Q: What does r²SCAN give for trigonal BaLaSi2Zn2 [P-3m1]?
A: The mean Bader basin volume (Ba) is 28.8 Å³, the mean Bader basin volume (La) is 23.1 Å³, the mean Bader basin volume (Zn) is 20.1 Å³ and the mean Bader basin volume (Si) is 27.9 Å³.